Simulation summary

With scalar-relativistic LDA, we obtain for the chromium–tin neutral-atom pair in isolation (lowest electronic state found, relative to the separated-atom limit) (remark: not checked against measurements) an interaction energy (1.3 Å apart) of 43.64 eV, an interaction energy (1.4 Å apart) of 27.87 eV, an interaction energy (1.5 Å apart) of 17.47 eV, an interaction energy (1.6 Å apart) of 10.58 eV, an interaction energy (1.8 Å apart) of 3.073 eV and an interaction energy (2 Å apart) of -0.083 eV. Calculations on gas-phase abstraction from SiH2Cl2 by SiCl3 to form SiH2Cl and SiCl4 with r²SCAN-D4//ωB97X-D3(BJ) yield a reaction enthalpy at 298 K of 7.7 kJ/mol.